Simulation summary

Li2HgSiSSe3 (Cm) was studied in HSE06, where its softest optical mode frequency at q = 0 (negative if unstable) equals 44.13 cm⁻¹.